Computed values

V_O in amorphous In-Ga-O (In:Ga = 1:2 at. ratio), sample #7, 180 atoms; HSE06 + transition-state theory with r²SCAN prefactors (remark: a learned potential made the glass; not checked against measurements); log10 of the defect's diffusivity in cm²/s (charge +2, at 100 °C) -27.5; log10 of the defect's diffusivity in cm²/s (charge +2, at 200 °C) -21.9; log10 of the defect's diffusivity in cm²/s (charge +2, at 300 °C) -18.3; log10 of the defect's diffusivity in cm²/s (charge +2, at 400 °C) -15.7
V_O in amorphous In-Zn-O (In:Zn = 2:1 at. ratio), sample #6, 168 atoms; HSE06 (relaxed in HSE06) + transition-state theory with r²SCAN prefactors (remark: a learned potential made the glass; not checked against measurements); log10 of the defect's diffusivity in cm²/s (charge +2, at 100 °C) -13.7; log10 of the defect's diffusivity in cm²/s (charge +2, at 200 °C) -11.1; log10 of the defect's diffusivity in cm²/s (charge +2, at 300 °C) -9.4; log10 of the defect's diffusivity in cm²/s (charge +2, at 400 °C) -8.3
V_O in amorphous Ga-Zn-O (Ga:Zn = 1:1 at. ratio), sample #2, 162 atoms; HSE06 + transition-state theory with r²SCAN prefactors (remark: a learned potential made the glass; not checked against measurements; corrected for the glass's own relaxation); log10 of the defect's diffusivity in cm²/s (at 100 °C, Fermi level at the conduction band minimum, with trapping at charge 0) -25.7; log10 of the defect's diffusivity in cm²/s (at 200 °C, Fermi level at the conduction band minimum, with trapping at charge 0) -20.7; log10 of the defect's diffusivity in cm²/s (at 300 °C, Fermi level at the conduction band minimum, with trapping at charge 0) -17.5; log10 of the defect's diffusivity in cm²/s (at 400 °C, Fermi level at the conduction band minimum, with trapping at charge 0) -15.2
interstitial H in amorphous In-Ga-Zn oxide (In:Ga:Zn = 5:1:6), mean over samples; HSE06 + transition-state theory with r²SCAN prefactors (remark: a learned potential made the glass; the activation energy is too high, to judge by measurements); log10 of the defect's diffusivity in cm²/s (charge +1, at 100 °C) -15.9; log10 of the defect's diffusivity in cm²/s (charge +1, at 200 °C) -12.8; log10 of the defect's diffusivity in cm²/s (charge +1, at 300 °C) -10.9; log10 of the defect's diffusivity in cm²/s (charge +1, at 400 °C) -9.5
H_i defect in amorphous In-Ga-Zn oxide, cation ratio In:Ga:Zn = 1:3:6, sample #3, 154 atoms; HSE06 + transition-state theory with r²SCAN prefactors (remark: a learned potential made the glass; the activation energy is too high, to judge by measurements); log10 of the defect's diffusivity in cm²/s (charge +1, at 100 °C) -17.3; log10 of the defect's diffusivity in cm²/s (charge +1, at 200 °C) -14.1; log10 of the defect's diffusivity in cm²/s (charge +1, at 300 °C) -12.0; log10 of the defect's diffusivity in cm²/s (charge +1, at 400 °C) -10.5
oxygen vacancy, low-density amorphous InGaZnO4, 4.75 g/cc, sample #1, 168 atoms; HISS + transition-state theory with r²SCAN prefactors (remark: a learned potential made the glass; not checked against measurements); log10 of the defect's diffusivity in cm²/s (at 100 °C, Fermi level at the conduction band minimum, with trapping at charge 0) -38.3; log10 of the defect's diffusivity in cm²/s (at 200 °C, Fermi level at the conduction band minimum, with trapping at charge 0) -30.1; log10 of the defect's diffusivity in cm²/s (at 300 °C, Fermi level at the conduction band minimum, with trapping at charge 0) -24.7; log10 of the defect's diffusivity in cm²/s (at 400 °C, Fermi level at the conduction band minimum, with trapping at charge 0) -21.0
an O vacancy in amorphous In2O3, 180-atom sample no. 4; HSE06 (relaxed in HSE06) + transition-state theory with r²SCAN prefactors (remark: a learned potential made the glass; not checked against measurements); log10 of the defect's diffusivity in cm²/s (charge +2, at 100 °C) -16.5; log10 of the defect's diffusivity in cm²/s (charge +2, at 200 °C) -13.3; log10 of the defect's diffusivity in cm²/s (charge +2, at 300 °C) -11.2; log10 of the defect's diffusivity in cm²/s (charge +2, at 400 °C) -9.7
H_i defect in amorphous In-Ga-Zn oxide, cation ratio In:Ga:Zn = 3:1:1, sample #4, 168 atoms; HSE06 + transition-state theory with r²SCAN prefactors (remark: a learned potential made the glass; the activation energy is too high, to judge by measurements); log10 of the defect's diffusivity in cm²/s (charge +1, at 100 °C) -16.6; log10 of the defect's diffusivity in cm²/s (charge +1, at 200 °C) -13.6; log10 of the defect's diffusivity in cm²/s (charge +1, at 300 °C) -11.6; log10 of the defect's diffusivity in cm²/s (charge +1, at 400 °C) -10.2
an O vacancy in amorphous In-Ga-Zn oxide (In:Ga:Zn = 2:3:1), 174-atom sample no. 1; HSE06 + transition-state theory with r²SCAN prefactors (remark: a learned potential made the glass; not checked against measurements); log10 of the defect's diffusivity in cm²/s (at 100 °C, Fermi level at the conduction band minimum, with trapping at charge 0) -23.7; log10 of the defect's diffusivity in cm²/s (at 200 °C, Fermi level at the conduction band minimum, with trapping at charge 0) -18.9; log10 of the defect's diffusivity in cm²/s (at 300 °C, Fermi level at the conduction band minimum, with trapping at charge 0) -15.7; log10 of the defect's diffusivity in cm²/s (at 400 °C, Fermi level at the conduction band minimum, with trapping at charge 0) -13.6
missing oxygen atom in amorphous In-Ga-Zn oxide with In, Ga and Zn in the atomic ratio 1:1:4, sample #3, 156 atoms; HSE06 + transition-state theory with r²SCAN prefactors (remark: a learned potential made the glass; not checked against measurements; the highest saddle's energy is only estimated); log10 of the defect's diffusivity in cm²/s (at 100 °C, Fermi level at the conduction band minimum, with trapping at charge 0) -20.8; log10 of the defect's diffusivity in cm²/s (at 200 °C, Fermi level at the conduction band minimum, with trapping at charge 0) -16.7; log10 of the defect's diffusivity in cm²/s (at 300 °C, Fermi level at the conduction band minimum, with trapping at charge 0) -14.1; log10 of the defect's diffusivity in cm²/s (at 400 °C, Fermi level at the conduction band minimum, with trapping at charge 0) -12.2
missing oxygen atom in amorphous In-Ga-Zn oxide with In, Ga and Zn in the atomic ratio 2:1:3, sample #3, 162 atoms; DD-PBE0 + transition-state theory with r²SCAN prefactors (remark: a learned potential made the glass; not checked against measurements; a lower path may be missing); log10 of the defect's diffusivity in cm²/s (charge +2, at 100 °C) -19.9; log10 of the defect's diffusivity in cm²/s (charge +2, at 200 °C) -15.9; log10 of the defect's diffusivity in cm²/s (charge +2, at 300 °C) -13.3; log10 of the defect's diffusivity in cm²/s (charge +2, at 400 °C) -11.4
interstitial H in amorphous In-Ga-Zn oxide (In:Ga:Zn = 10:1:1), 177-atom sample no. 6; r²SCAN + transition-state theory (remark: a learned potential made the glass; the activation energy is too high, to judge by measurements); log10 of the defect's diffusivity in cm²/s (charge +1, at 100 °C) -17.7; log10 of the defect's diffusivity in cm²/s (charge +1, at 200 °C) -14.1; log10 of the defect's diffusivity in cm²/s (charge +1, at 300 °C) -11.9; log10 of the defect's diffusivity in cm²/s (charge +1, at 400 °C) -10.3
interstitial H in amorphous Ga-Zn oxide (Ga:Zn = 5:1), 174-atom sample no. 6; HSE06 (relaxed in HSE06) + transition-state theory with r²SCAN prefactors (remark: a learned potential made the glass; the activation energy is too high, to judge by measurements); log10 of the defect's diffusivity in cm²/s (charge +1, at 100 °C) -25.3; log10 of the defect's diffusivity in cm²/s (charge +1, at 200 °C) -20.0; log10 of the defect's diffusivity in cm²/s (charge +1, at 300 °C) -16.5; log10 of the defect's diffusivity in cm²/s (charge +1, at 400 °C) -14.0
V_O in amorphous In-Zn-O (In:Zn = 5:1 at. ratio), average over samples; HSE06 + transition-state theory with r²SCAN prefactors (remark: a learned potential made the glass; not checked against measurements); log10 of the defect's diffusivity in cm²/s (at 100 °C, Fermi level at the conduction band minimum, with trapping at charge 0) -17.1; log10 of the defect's diffusivity in cm²/s (at 200 °C, Fermi level at the conduction band minimum, with trapping at charge 0) -13.8; log10 of the defect's diffusivity in cm²/s (at 300 °C, Fermi level at the conduction band minimum, with trapping at charge 0) -11.6; log10 of the defect's diffusivity in cm²/s (at 400 °C, Fermi level at the conduction band minimum, with trapping at charge 0) -10.2
an O vacancy in amorphous In-Ga-Zn oxide (In:Ga:Zn = 1:3:2), 168-atom sample no. 5; HISS + transition-state theory with r²SCAN prefactors (remark: a learned potential made the glass; not checked against measurements); log10 of the defect's diffusivity in cm²/s (charge +2, at 100 °C) -23.6; log10 of the defect's diffusivity in cm²/s (charge +2, at 200 °C) -18.9; log10 of the defect's diffusivity in cm²/s (charge +2, at 300 °C) -15.7; log10 of the defect's diffusivity in cm²/s (charge +2, at 400 °C) -13.5
V_O in amorphous In-Zn-O (In:Zn = 1:1 at. ratio), average over samples; r²SCAN + transition-state theory (remark: a learned potential made the glass; not checked against measurements); log10 of the defect's diffusivity in cm²/s (charge +2, at 100 °C) -17.7; log10 of the defect's diffusivity in cm²/s (charge +2, at 200 °C) -14.5; log10 of the defect's diffusivity in cm²/s (charge +2, at 300 °C) -12.4; log10 of the defect's diffusivity in cm²/s (charge +2, at 400 °C) -10.9
missing oxygen atom in amorphous In-Ga-Zn oxide with In, Ga and Zn in the atomic ratio 3:1:2, sample #4, 168 atoms; r²SCAN + transition-state theory (remark: a learned potential made the glass; not checked against measurements; corrected for the glass's own relaxation); log10 of the defect's diffusivity in cm²/s (at 100 °C, Fermi level at the conduction band minimum, with trapping at charge 0) -21.3; log10 of the defect's diffusivity in cm²/s (at 200 °C, Fermi level at the conduction band minimum, with trapping at charge 0) -16.8; log10 of the defect's diffusivity in cm²/s (at 300 °C, Fermi level at the conduction band minimum, with trapping at charge 0) -13.9; log10 of the defect's diffusivity in cm²/s (at 400 °C, Fermi level at the conduction band minimum, with trapping at charge 0) -11.9
an O vacancy in amorphous In-Ga-Zn oxide (In:Ga:Zn = 1:1:2), 162-atom sample no. 1; r²SCAN + transition-state theory (remark: a learned potential made the glass; not checked against measurements; corrected for the glass's own relaxation); log10 of the defect's diffusivity in cm²/s (at 100 °C, Fermi level at the conduction band minimum, with trapping at charge 0) -19.2; log10 of the defect's diffusivity in cm²/s (at 200 °C, Fermi level at the conduction band minimum, with trapping at charge 0) -15.7; log10 of the defect's diffusivity in cm²/s (at 300 °C, Fermi level at the conduction band minimum, with trapping at charge 0) -13.4; log10 of the defect's diffusivity in cm²/s (at 400 °C, Fermi level at the conduction band minimum, with trapping at charge 0) -11.9
V_O in amorphous In-Ga-O (In:Ga = 1:5 at. ratio), sample #5, 180 atoms; HISS + transition-state theory with r²SCAN prefactors (remark: a learned potential made the glass; not checked against measurements); log10 of the defect's diffusivity in cm²/s (at 100 °C, Fermi level at the conduction band minimum, with trapping at charge 0) -36.4; log10 of the defect's diffusivity in cm²/s (at 200 °C, Fermi level at the conduction band minimum, with trapping at charge 0) -28.7; log10 of the defect's diffusivity in cm²/s (at 300 °C, Fermi level at the conduction band minimum, with trapping at charge 0) -23.7; log10 of the defect's diffusivity in cm²/s (at 400 °C, Fermi level at the conduction band minimum, with trapping at charge 0) -20.2
interstitial H in amorphous In-Ga-Zn oxide (In:Ga:Zn = 2:1:1), 171-atom sample no. 2; HSE06 + transition-state theory with r²SCAN prefactors (remark: a learned potential made the glass; the activation energy is too high, to judge by measurements); log10 of the defect's diffusivity in cm²/s (charge +1, at 100 °C) -17.5; log10 of the defect's diffusivity in cm²/s (charge +1, at 200 °C) -14.2; log10 of the defect's diffusivity in cm²/s (charge +1, at 300 °C) -12.0; log10 of the defect's diffusivity in cm²/s (charge +1, at 400 °C) -10.5
V_O in amorphous In-Ga-O (In:Ga = 3:1 at. ratio), sample #3, 180 atoms; HISS + transition-state theory with r²SCAN prefactors (remark: a learned potential made the glass; not checked against measurements); log10 of the defect's diffusivity in cm²/s (charge +2, at 100 °C) -19.7; log10 of the defect's diffusivity in cm²/s (charge +2, at 200 °C) -15.6; log10 of the defect's diffusivity in cm²/s (charge +2, at 300 °C) -13.0; log10 of the defect's diffusivity in cm²/s (charge +2, at 400 °C) -11.2
an O vacancy in amorphous Ga-Zn oxide (Ga:Zn = 1:5), mean over samples; HSE06 (relaxed in HSE06) + transition-state theory with r²SCAN prefactors (remark: a learned potential made the glass; not checked against measurements); log10 of the defect's diffusivity in cm²/s (at 100 °C, Fermi level at the conduction band minimum, with trapping at charge 0) -24.5; log10 of the defect's diffusivity in cm²/s (at 200 °C, Fermi level at the conduction band minimum, with trapping at charge 0) -19.5; log10 of the defect's diffusivity in cm²/s (at 300 °C, Fermi level at the conduction band minimum, with trapping at charge 0) -16.3; log10 of the defect's diffusivity in cm²/s (at 400 °C, Fermi level at the conduction band minimum, with trapping at charge 0) -14.1
H interstitial in amorphous In-Ga-O (In:Ga = 1:1), average over samples; HSE06 (relaxed in HSE06) + transition-state theory with r²SCAN prefactors (remark: a learned potential made the glass; the activation energy is too high, to judge by measurements); log10 of the defect's diffusivity in cm²/s (at 100 °C, Fermi level at the conduction band minimum, with trapping at charge -1) -20.2; log10 of the defect's diffusivity in cm²/s (at 200 °C, Fermi level at the conduction band minimum, with trapping at charge -1) -16.1; log10 of the defect's diffusivity in cm²/s (at 300 °C, Fermi level at the conduction band minimum, with trapping at charge -1) -13.4; log10 of the defect's diffusivity in cm²/s (at 400 °C, Fermi level at the conduction band minimum, with trapping at charge -1) -11.6
H interstitial in amorphous In-Zn-O (In:Zn = 1:5), sample #6, 150 atoms; HISS + transition-state theory with r²SCAN prefactors (remark: a learned potential made the glass; the activation energy is too high, to judge by measurements); log10 of the defect's diffusivity in cm²/s (charge +1, at 100 °C) -14.6; log10 of the defect's diffusivity in cm²/s (charge +1, at 200 °C) -12.0; log10 of the defect's diffusivity in cm²/s (charge +1, at 300 °C) -10.3; log10 of the defect's diffusivity in cm²/s (charge +1, at 400 °C) -9.1
H interstitial in amorphous Ga-Zn-O (Ga:Zn = 1:2), sample #7, 156 atoms; HSE06 (relaxed in HSE06) + transition-state theory with r²SCAN prefactors (remark: a learned potential made the glass; the activation energy is too high, to judge by measurements); log10 of the defect's diffusivity in cm²/s (charge +1, at 100 °C) -20.7; log10 of the defect's diffusivity in cm²/s (charge +1, at 200 °C) -16.6; log10 of the defect's diffusivity in cm²/s (charge +1, at 300 °C) -13.9; log10 of the defect's diffusivity in cm²/s (charge +1, at 400 °C) -12.0
an O vacancy in amorphous Ga-Zn oxide (Ga:Zn = 2:1), mean over samples; HSE06 (relaxed in HSE06) + transition-state theory with r²SCAN prefactors (remark: a learned potential made the glass; not checked against measurements); log10 of the defect's diffusivity in cm²/s (at 100 °C, Fermi level at the conduction band minimum, with trapping at charge 0) -30.7; log10 of the defect's diffusivity in cm²/s (at 200 °C, Fermi level at the conduction band minimum, with trapping at charge 0) -24.4; log10 of the defect's diffusivity in cm²/s (at 300 °C, Fermi level at the conduction band minimum, with trapping at charge 0) -20.2; log10 of the defect's diffusivity in cm²/s (at 400 °C, Fermi level at the conduction band minimum, with trapping at charge 0) -17.3
missing oxygen atom in amorphous In-Ga-Zn oxide with In, Ga and Zn in the atomic ratio 1:4:1, sample #2, 174 atoms; DD-PBE0 + transition-state theory with r²SCAN prefactors (remark: a learned potential made the glass; not checked against measurements); log10 of the defect's diffusivity in cm²/s (charge +2, at 100 °C) -18.4; log10 of the defect's diffusivity in cm²/s (charge +2, at 200 °C) -14.9; log10 of the defect's diffusivity in cm²/s (charge +2, at 300 °C) -12.7; log10 of the defect's diffusivity in cm²/s (charge +2, at 400 °C) -11.2
H_i defect in amorphous In-Ga-Zn oxide, cation ratio In:Ga:Zn = 2:2:1, sample #4, 168 atoms; r²SCAN + transition-state theory (remark: a learned potential made the glass; the activation energy is too high, to judge by measurements); log10 of the defect's diffusivity in cm²/s (charge +1, at 100 °C) -18.9; log10 of the defect's diffusivity in cm²/s (charge +1, at 200 °C) -15.4; log10 of the defect's diffusivity in cm²/s (charge +1, at 300 °C) -13.1; log10 of the defect's diffusivity in cm²/s (charge +1, at 400 °C) -11.6
an O vacancy in amorphous In-Ga-Zn oxide (In:Ga:Zn = 1:2:1), 171-atom sample no. 3; HISS + transition-state theory with r²SCAN prefactors (remark: a learned potential made the glass; not checked against measurements; the highest saddle's energy is only estimated; corrected for the glass's own relaxation); log10 of the defect's diffusivity in cm²/s (charge +2, at 100 °C) -25.3; log10 of the defect's diffusivity in cm²/s (charge +2, at 200 °C) -20.3; log10 of the defect's diffusivity in cm²/s (charge +2, at 300 °C) -17.0; log10 of the defect's diffusivity in cm²/s (charge +2, at 400 °C) -14.7